Computed values

We ran rVV10 on C10H6N4O4 (space group Fmmm) (remark: without LO-TO splitting) and found that its highest-frequency Γ mode without LO–TO splitting is 3130 cm-1.
We ran PBEsol on CoNi2In3 (space group P4/mmm) (remark: without LO-TO splitting) and found that its highest-frequency Γ mode without LO–TO splitting is 197 cm-1.
We ran SevenNet-l3i5 (machine-learned potential) on LuAuO2 (space group R-3m) (remark: without LO-TO splitting) and found that its highest-frequency Γ mode without LO–TO splitting is 612 cm-1.
We ran r2SCAN on scheelite-type RbReO4 (remark: without LO-TO splitting) and found that its highest-frequency Γ mode without LO–TO splitting is 1000 cm-1.
We ran PET-OMAD-S (machine-learned potential) on ScHfP2 (space group P4/mmm) (remark: without LO-TO splitting) and found that its highest-frequency Γ mode without LO–TO splitting is 365 cm-1.
When Cu4InSn2Sb (space group Pmm2) is calculated with PBEsol (remark: without LO-TO splitting), the highest-frequency Γ mode without LO–TO splitting is 201 cm-1.
We ran MACE-MPA-0 (machine-learned potential) on La2TiGeO7 (space group Cmc21) (remark: without LO-TO splitting) and found that its highest-frequency Γ mode without LO–TO splitting is 829 cm-1.
When Pb2Ca2Sb2Se (space group I4/mmm) is calculated with WC (remark: without LO-TO splitting), the highest-frequency Γ mode without LO–TO splitting is 363 cm-1.
We ran EAM (force field) on Au7Cu2 (space group C2/m) (remark: without LO-TO splitting) and found that its highest-frequency Γ mode without LO–TO splitting is 158 cm-1.
When GaAl2P3 (space group P3m1) (-1.6% uniaxial strain along [0001]) is calculated with MACE-MPA-0 (machine-learned potential) (remark: without LO-TO splitting), the highest-frequency Γ mode without LO–TO splitting is 443 cm-1.
We ran PBEsol on Li2CaMgI6 (space group R3) (remark: without LO-TO splitting) and found that its highest-frequency Γ mode without LO–TO splitting is 260 cm-1.
We ran PBEsol on CaIn2Se4 (space group P-42m) (remark: without LO-TO splitting) and found that its highest-frequency Γ mode without LO–TO splitting is 221 cm-1.
We ran MACE-MPA-0 (machine-learned potential) on RhCu (space group I41/amd) (remark: without LO-TO splitting) and found that its highest-frequency Γ mode without LO–TO splitting is 216 cm-1.
We ran HSEsol on Sr2CdZnO2Te2 (space group P3m1) (remark: without LO-TO splitting) and found that its highest-frequency Γ mode without LO–TO splitting is 582 cm-1.
When Zn2Hg2SSe3 (space group P3m1) is calculated with Stillinger-Weber (force field) (remark: without LO-TO splitting), the highest-frequency Γ mode without LO–TO splitting is 406 cm-1.
When WMo3 (space group P2/m) is calculated with EAM (force field) (remark: without LO-TO splitting), the highest-frequency Γ mode without LO–TO splitting is 279 cm-1.
When La2Sc4Sb2S (space group Cm) is calculated with MACE-MPA-0 (machine-learned potential) (remark: without LO-TO splitting), the highest-frequency Γ mode without LO–TO splitting is 298 cm-1.
We ran MACE-MPA-0 (machine-learned potential) on Pt5NiZn4 (space group P4/mmm) (remark: without LO-TO splitting) and found that its highest-frequency Γ mode without LO–TO splitting is 184 cm-1.
When LiLuNiPb (space group F-43m) is calculated with PBEsol (remark: without LO-TO splitting), the highest-frequency Γ mode without LO–TO splitting is 365 cm-1.
When Rb3CoH6 (space group Fm-3m) is calculated with PBEsol (remark: without LO-TO splitting), the highest-frequency Γ mode without LO–TO splitting is 1837 cm-1.
When Ti6CSb (space group R-3) is calculated with MACE-MPA-0 (machine-learned potential) (remark: without LO-TO splitting), the highest-frequency Γ mode without LO–TO splitting is 548 cm-1.
When BaRhWO6 (space group P312) is calculated with MACE-MPA-0 (machine-learned potential) (remark: without LO-TO splitting), the highest-frequency Γ mode without LO–TO splitting is 705 cm-1.
When MgAl2B6 (space group P6/mmm) is calculated with HSE06 (remark: without LO-TO splitting), the highest-frequency Γ mode without LO–TO splitting is 1006 cm-1.
We ran PET-MAD-S 1.6 (machine-learned potential) on La3CuZn2CdSi2 (space group Amm2) (remark: without LO-TO splitting) and found that its highest-frequency Γ mode without LO–TO splitting is 242 cm-1.
When Li2ZnTi3O8 (space group P213) (under biaxial strain of -0.8% in the (001) plane) is calculated with PBEsol (remark: without LO-TO splitting), the highest-frequency Γ mode without LO–TO splitting is 717 cm-1.
When NiCo2 (space group Fd-3m) is calculated with MACE-MPA-0 (machine-learned potential) (remark: without LO-TO splitting), the highest-frequency Γ mode without LO–TO splitting is 414 cm-1.
When Cd2Hg3Te5 (space group I-4m2) is calculated with r2SCAN (remark: without LO-TO splitting), the highest-frequency Γ mode without LO–TO splitting is 151 cm-1.
We ran PET-OMat-S (machine-learned potential) on Si4Ge7C5 (space group Pm) (remark: without LO-TO splitting) and found that its highest-frequency Γ mode without LO–TO splitting is 943 cm-1.
We ran PET-OMat-S (machine-learned potential) on CdPb2SnS4 (space group C2/m) (remark: without LO-TO splitting) and found that its highest-frequency Γ mode without LO–TO splitting is 229 cm-1.
We ran PBEsol on cubic perovskite BaSiO3 (remark: without LO-TO splitting) and found that its highest-frequency Γ mode without LO–TO splitting is 512 cm-1.
When Ru3Ge (space group Fm-3m) is calculated with MACE-MPA-0 (machine-learned potential) (remark: without LO-TO splitting), the highest-frequency Γ mode without LO–TO splitting is 163 cm-1.
When IrCo11 (space group P-62m) is calculated with SevenNet-l3i5 (machine-learned potential) (remark: without LO-TO splitting), the highest-frequency Γ mode without LO–TO splitting is 284 cm-1.